Calculated properties

rutile GeO2, Al-for-Ge substitution complexed with the O vacancy, charge 0, spin 1/2, about C2v symmetry, nucleus: Ge with 6 O at 1.86 to 1.93 Å, 3.41 Å from the atom with the most spin
functional: HSE06
remark: this charge is never the stable one; the isotropic part lacks core polarization
⁷³Ge principal hyperfine coupling constant of smallest magnitude: -35.4 MHz
⁷³Ge hyperfine principal value A2 (ordered by magnitude): -35.5 MHz
principal ⁷³Ge HFCC of greatest magnitude: -40.0 MHz

diamond-cubic Ge (space group No. 227), substitutional As dopant complexed with a vacancy, at the measured lattice, charge 0, spin 1/2, about Cs symmetry, nucleus: Ge with 3 Ge at 2.47 to 2.48 Å, with the most spin
functional: HSE06
remark: probably depends on the cell's size; sensitive to the k-mesh; rough, as it's sensitive to the k-mesh; the isotropic part lacks core polarization
⁷³Ge principal hyperfine coupling constant of smallest magnitude: -160 MHz
⁷³Ge hyperfine principal value A2 (ordered by magnitude): -160 MHz
principal ⁷³Ge HFCC of greatest magnitude: -204 MHz